Simulation summary

the reaction SiI4* → SiI3* + I* on Si-terminated tetragonal MoSi2(112) precovered with 7.3 Si per nm², 1.24 nm² cell
functional: r2SCAN+rVV10//rev-vdW-DF2
remark: not checked against measurements; the surface itself rearranges; the layer rearranges into a lower form than its reference; the search may have missed a lower arrangement of the layer
reaction energy (each species adsorbed separately): -1.57 eV